Computed values

- β-silicon nitride, carbon-for-silicon substitution ($\mathrm{C_{Si}}$), charge state -2, off-center C, free-carrier scattering neglected, defect concentration 1×10²⁰ cm⁻³: HSE06 (partly with r²SCAN force constants) + T-matrix and Boltzmann transport (remark: the same calculation in r2SCAN missed its lab check on dopants that give free carriers; the defect's scattering is probably a little low; this method makes the pure crystal's conductivity far too high) average phonon-defect scattering rate at 2 THz 0.45 ns⁻¹, average phonon-defect scattering rate at 3 THz 3.4 ns⁻¹, average phonon-defect scattering rate at 4 THz 7.7 ns⁻¹, average phonon-defect scattering rate at 6 THz 100 ns⁻¹, average phonon-defect scattering rate at 8 THz 120 ns⁻¹, average phonon-defect scattering rate at 12 THz 130 ns⁻¹
- NiCp2 adsorbed on Ni(111): r²SCAN+rVV10//rev-vdW-DF2 (remark: the same calculation in rev-vdW-DF2 missed its lab check on binding energies) harmonic ΔG$_{ads}$ at 200 °C, 10 Pa -0.36 eV, harmonic ΔG$_{ads}$ at 300 °C, 10 Pa -0.09 eV, harmonic ΔG$_{ads}$ at 400 °C, 10 Pa 0.17 eV
- pristine molybdenum (110) substrate, F atom (bonded to 3 Mo of the surface) of adsorbed atomic F, adsorbed at an areal density of 0.89/nm²: PBEsol ΔSCF on r²SCAN+rVV10 geometries (remark: its lab check passed, but had no case like this) F 1s core-level binding energy (CLBE, Fermi-level reference, aligned to one measured peak) 684.72 eV
- Mg$_2$Rh (space group I4/mmm): RPBE + Boltzmann transport (remark: the same calculation in r2SCAN missed its lab check) electron mean free path in the a direction at 295 K, as the ρλ product over the electron-phonon resistivity 20.2 nm, phonon-limited electron mean free path at 295 K along the c axis, calculated as ρλ divided by the phonon-limited resistivity 20.8 nm, current-weighted electron MFP along a at 295 K 21.5 nm, current-weighted electron mean free path along the c axis at 295 K 21.8 nm
- SrPdGe$_3$ (space group I4mm), cell and coordinates from the r²SCAN meta-GGA: LAK resistivity–mean free path product for transport along a, constant-λ approximation 13.6 ×10⁻¹⁶ Ω m², product of bulk resistivity and electron mean free path for current along c, with constant mean free path 20.5 ×10⁻¹⁶ Ω m², constant-mean-free-path ρλ (harmonic mean over the three principal axes) 15.3 ×10⁻¹⁶ Ω m²
- zinc-blende GaAs (space group F-43m), interstitial C, charge +1, spin 1/2, about C2v symmetry, nucleus: Ga with 4 As at 2.44 to 2.45 Å, 7.33 Å from the atom with the most spin, mean of 4 alike: r²SCAN on HSE06 geometries net unpaired spin inside the atomic Voronoi polyhedron 0.003 electrons
- reaction Al(CH3)3* → Al(CH3)2* + CH3* on Al-terminated RuAl(100) precovered with 6.5 CH3 per nm², periodic surface cell of 1.07 square nanometres: r²SCAN+rVV10//rev-vdW-DF2 (remark: the same calculation in rev-vdW-DF2 missed its lab check on clean surfaces' barriers; the layer rearranges into a higher form than its reference, and a lower one may exist; only an estimate, as no saddle converged; it binds differently on the clean surface) ΔE$_{TS}$ relative to the clean surface (gas-phase reference for both) 1.28 eV
- amorphous InZnO_x (In/Zn = 2/1), In atom (bonded to 5 O at 2.04 to 2.24 Å) (the higher in coupling of 2 such), undefected host, quenched structure no. 2: LAK on r²SCAN geometries (remark: such values missed their lab check, which had only other elements; a learned potential made the glass) ¹¹⁵In quadrupolar coupling constant C_Q 175 MHz